First-principles data

Formula & Space group & Method & Lowest optical phonon at the zone centre (negative if imaginary) [cm⁻¹] \\
\hline
Ta-Nb-Mo compound TaNbMo & P3m1 & PET-OMat-S (machine-learned potential) & 134.2 \\
NiAs-type NiSe & - & DFT-PBE & 110.3 \\